Computed values

According to PET-OMat-S (machine-learned potential), the (010) surface of TiMoSi2 in P-6m2 (4.4 Å film) has a surface energy of 1.9 J/m2.
According to PET-MAD-S 1.6 (machine-learned potential), the (100) facet of YNi<sub>2</sub>B<sub>2</sub>C in I4/mmm (7.0 Å film) has a surface energy of 2.3 J/m2.